First-principles data

1. Sr2Ir2GaGe (P4mm): PBEsol density of states within about 0.2 eV of the Fermi level 0.511 states/eV per atom
2. TiTaWMo (Pmmm): vdW-DF2 density of states within about 0.2 eV of the Fermi level 1.412 states/eV per atom, mean Fermi velocity 4.276 10⁵ m/s, Drude plasma energy (mean over directions) 7.362 eV, resistivity times mean free path, ρλ (mean over directions) 4.908 10⁻¹⁶ Ω m²
3. HfZrN2 (I4_1/amd): LDA+SOC density of states within about 0.2 eV of the Fermi level 0.306 states/eV per atom
4. TlCoCl3 (P6_3/mmc): TM density of states within about 0.2 eV of the Fermi level 0.341 states/eV per atom, spin polarisation near the Fermi level -13.64 %, largest spin moment on one atom 2.479 μB
5. Ba2CuZnGe2 (P-6m2), on the lattice of Ba2CuZnSn2: rSCAN density of states within about 0.2 eV of the Fermi level 0.645 states/eV per atom
6. Ga2Al2N3Sb (Cmm2): vdW-DF-cx density of states within about 0.2 eV of the Fermi level 0.308 states/eV per atom
7. CaMn2P2 (P-3m1): MVS density of states within about 0.2 eV of the Fermi level 0.580 states/eV per atom, spin polarisation near the Fermi level -18.06 %, largest spin moment on one atom 2.642 μB
8. PtCo4Pd (P2/m): LDA density of states within about 0.2 eV of the Fermi level 0.910 states/eV per atom, spin polarisation near the Fermi level -58.56 %, largest spin moment on one atom 1.751 μB
9. HfZrRu2Sb2 (P-4m2), +2.4% uniaxial strain along [110]: optB88-vdW density of states within about 0.2 eV of the Fermi level 1.369 states/eV per atom, energy relative to the unstrained cell 5.843 meV/atom, uniaxial stress, positive in tension 3.188 GPa
10. Nb3Pd (Pm-3n): HSE12s density of states within about 0.2 eV of the Fermi level 0.744 states/eV per atom
11. Al2Ga2P2NSb (Pmm2): vdW-DF3-opt1 density of states within about 0.2 eV of the Fermi level 0.109 states/eV per atom
12. Zr3Sn (Cmcm), lattice parameters set to Ti3Sn values: PBEsol density of states within about 0.2 eV of the Fermi level 0.599 states/eV per atom
13. WC-type NbN (P-6m2), -2% uniaxial strain along [11-20]: AM05 density of states within about 0.2 eV of the Fermi level 0.113 states/eV per atom, energy relative to the unstrained cell 7.156 meV/atom, uniaxial stress, positive in tension -11.17 GPa
14. AgZn2 (P-3m1): LDA density of states within about 0.2 eV of the Fermi level 0.253 states/eV per atom, mean Fermi velocity 12.21 10⁵ m/s
15. Cd4SeTe3 (P4/mmm): HISS density of states within about 0.2 eV of the Fermi level 0.185 states/eV per atom
16. Ba2Mn2FeCoP4 (C222), at 9 gigapascals: HSE06 density of states within about 0.2 eV of the Fermi level 0.379 states/eV per atom